Calculated properties

Compound, System, Theory, Remark, Relative electronic energy of the singlet (triplet = 0) [eV]
gaseous Cu(OH)(iPr-amd)⁺, "triplet, cation of: (N,N'-diisopropylacetamidinato)(hydroxo)copper", ωB97M-V//ωB97X-D3(BJ), "the singlet is spin-contaminated, so the true gap is probably about twice this", 0.08
gaseous CoCp(C2Me2), name: (2-butyne)(cyclopentadienyl)cobalt, B2GP-PLYP-D3(BJ)//ωB97X-D3(BJ), "the singlet is spin-contaminated, so the true gap may differ much; a ground state's spin is unsure; spin-contaminated", -0.30
gaseous VCpF⁺, "triplet, cation of: (cyclopentadienyl)fluorovanadium", ωB97M-V//ωB97X-D3(BJ), "the singlet is spin-contaminated, so the true gap is probably about twice this", 0.41